compound, symmetry, system, method, remark, result
alpha-Si3N4, P31c, "S substituting for N (site 4 of 4), 1 in 16", mBJ, -, net μ_spin per cell 1 μB; maximum local spin moment 0.073 μB
γ-P3N5, -, "carbon incorporated on the nitrogen sublattice (site 3 of 3), on 1 of 20 sublattice sites", DFT-PBE, -, net μ_spin per cell 1 μB; maximum local spin moment 0.573 μB
Ga3 O7 P1, R3m, "nitrogen incorporated on the oxygen sublattice (1-fold site), on 1 of 21 sublattice sites", DFT-PBEsol, -, net μ_spin per cell 1 μB; maximum local spin moment 0.323 μB
Al1 As1 In1 P1, P3m1, "neutral vacant indium site, 36-atom simulation cell", DFT-r2SCAN, doubtful, net μ_spin per cell 0.500 μB; maximum local spin moment 0.121 μB
Al6P5N, P31m, "neutral P vacancy (site 2 of 2), 36-atom cell", DFT-HSE06, doubtful, net μ_spin per cell 1 μB
Bi2 Li3 Na3, P-6m2, "selenium incorporated on the bismuth sublattice (next to 2 Li and 9 Na), on 1 of 6 sublattice sites", DFT-PBE, doubtful, net μ_spin per cell 0.184 μB; maximum local spin moment 0.003 μB
Ge2 N4 Si1, I-42d, "gallium incorporated on the germanium sublattice, on 1 of 8 sublattice sites", r2SCAN+D3(BJ), -, net μ_spin per cell 1 μB; maximum local spin moment 0.085 μB
Mo2 S1 Se3, P3m1, "neutral vacant molybdenum site (next to 3 S and 3 Se), 24-atom simulation cell", rev-vdW-DF2, doubtful, net μ_spin per cell 0.352 μB; maximum local spin moment 0.064 μB
Al1 Ga5 N6, P31m, "carbon incorporated on the nitrogen sublattice (site 1 of 3), C doping level: 16.7%", HSEsol, doubtful, net μ_spin per cell 0.031 μB; maximum local spin moment 0.009 μB
CdZn5O6, P3m1, "P substituting for O (site 4 of 6), 1 in 18", DFT-PBE, -, net μ_spin per cell 0.995 μB; maximum local spin moment 0.252 μB
MgTiO3, C2/m, "neutral O vacancy (3-fold site), 30-atom cell", BLYP, -, net μ_spin per cell 2 μB; maximum local spin moment 0.742 μB
paraelectric SbSI, Pnma, "Se substituting for I, 1 in 8", rev-vdW-DF2, -, net μ_spin per cell 0.993 μB; maximum local spin moment 0.298 μB
Li2TaNbO6, R3, "Zr substituting for Nb, 1 in 4", DFT-PBE, -, net μ_spin per cell 0.980 μB; maximum local spin moment 0.086 μB
Sc4In2AlN7, R3m, "neutral N vacancy (site 4 of 7), 42-atom cell", DFT-PBE, doubtful, net μ_spin per cell 0.355 μB; maximum local spin moment 0.035 μB
Li1 Na2 O6 Rh3, C2/m, "neutral vacant sodium site, 36-atom simulation cell", r2SCAN+D3(BJ), -, net μ_spin per cell 1 μB; maximum local spin moment 0.084 μB
Cd2 Hg1 Se4 Zn1, P1, "copper incorporated on the mercury sublattice, on 1 of 4 sublattice sites", DFT (LDA), doubtful, net μ_spin per cell 0.001 μB; maximum local spin moment 0.000 μB
Co2 Ge1 Si1, P2_1, "neutral antisite cobalt on the silicon sublattice (next to 7 Co, 3 Ge and 3 Si), 32-atom simulation cell", DFT-PBEsol, "doubtful: the moment doesn't fit the electron count, so bands are partly filled on this k-mesh", net μ_spin per cell 4.198 μB; maximum local spin moment 1.735 μB
In4 S2 Se1 Te1, P3m1, "neutral antisite indium on the selenium sublattice, 32-atom simulation cell", PBE+D3(BJ), doubtful, net μ_spin per cell 0.335 μB; maximum local spin moment 0.044 μB
GaAlN2, R3m, "Zn substituting for Ga, 1 in 7", DFT-PBE, "doubtful: the moment doesn't fit the electron count, so bands are partly filled on this k-mesh", net μ_spin per cell 0.561 μB; maximum local spin moment 0.073 μB
SnPS3, Pc, "Al substituting for Sn (9-fold site), 25% Al", rVV10, -, net μ_spin per cell 1 μB; maximum local spin moment 0.250 μB
C7 N1 Si8, P-4m2, long dopant–dopant distance, PBEsol+D3, doubtful, net μ_spin per cell 0.139 μB; maximum local spin moment 0.007 μB
Ag1 I1, I-4m2, "tellurium incorporated on the iodine sublattice, (001)-oriented, in-plane biaxial strain of +3%, 1 of 16 sites doped", revPBE, doubtful, net μ_spin per cell 0.151 μB; maximum local spin moment 0.048 μB
Ba2 O6 Ti1 Zr1, P4mm, "neutral antisite barium on the zirconium sublattice, 40-atom simulation cell", DFT-PBE, "doubtful: the moment doesn't fit the electron count, so bands are partly filled on this k-mesh", net μ_spin per cell 0.611 μB; maximum local spin moment 0.079 μB
As1 Ga3 P1 Sb1, P3m1, "neutral vacant gallium site (next to 3 As and 1 Sb), 24-atom simulation cell", PBEsol+D3, doubtful, net μ_spin per cell 0.129 μB; maximum local spin moment 0.023 μB
S1 Se5 Zn6, P3m1, "neutral interstitial zinc, 48-atom simulation cell", DFT-PBEsol, doubtful, net μ_spin per cell 0.214 μB; maximum local spin moment 0.049 μB
Al3PAs2, P3m1, "Te substituting for P, under +1.2% of biaxial strain in the (0001) plane ({111} on the underlying cubic axes), 1 in 4", SCAN, doubtful, net μ_spin per cell 0.111 μB; maximum local spin moment 0.004 μB
ZnO, F-43m, "Au substituting for Zn, 1 in 16", DFT-PBE, -, net μ_spin per cell 0.925 μB; maximum local spin moment 0.291 μB
Ga1 In1 S3, R32, "germanium incorporated on the gallium sublattice, Ge doping level: 25%", DFT-PBEsol, "doubtful: the moment doesn't fit the electron count, so bands are partly filled on this k-mesh", net μ_spin per cell 0.871 μB; maximum local spin moment 0.128 μB
ScInAlN3, P3m1, "Pb substituting for In, 1 in 4", DFT (LDA), "doubtful: the moment doesn't fit the electron count, so bands are partly filled on this k-mesh", net μ_spin per cell 0.615 μB; maximum local spin moment 0.131 μB
Ge6 Si5 Sn1, P3m1, "neutral vacant germanium site (site 5 of 6), 48-atom simulation cell", r2SCAN+rVV10, "doubtful: the moment doesn't fit the electron count, so bands are partly filled on this k-mesh", net μ_spin per cell 1.556 μB; maximum local spin moment 0.200 μB
Ga1 In5 P6, P-4m2, "neutral vacant indium site (site 3 of 3), 24-atom simulation cell", DFT-PBEsol, "doubtful: the moment doesn't fit the electron count, so bands are partly filled on this k-mesh", net μ_spin per cell 1.267 μB; maximum local spin moment 0.115 μB
B3 H3 K1, Fm-3m, "strontium incorporated on the potassium sublattice, on 1 of 8 sublattice sites", DFT-PBEsol, "doubtful: the moment doesn't fit the electron count, so bands are partly filled on this k-mesh", net μ_spin per cell 0.851 μB; maximum local spin moment 0.108 μB